Calculations on an isolated sheet of FeCrBr₆ with PBEsol (remark: not the ground state) yield an ionization potential (IP) of 6.30 eV.